Computed values

hydroxylated w-ZnO(0001) with a bridging OH coverage of 5.6 nm⁻², surface Zn atom (bonded to 3 O, and to Cl of the adsorbate; 1.3 Å below the adsorbate-free surface's top heavy atom; one of 2 alike) beside reacted TaCl5 (split into Cl4Ta (on O and Zn) and Cl (on Zn)), adsorption density 0.92 nm⁻² / PBEsol ΔSCF on r2SCAN+rVV10 geometries (remark: its lab check passed, but had no case like this; the slab has an unscreened polarization field; the slab's own field lowers the top's lines by roughly 0.2 eV against the substrate's; its calibration, in a metal, may not carry over; other products may be lower) / core-level Zn 2p3/2 binding energy (from the vacuum level of the adsorbate-free surface, calibrated to one measured line) 1024.31 eV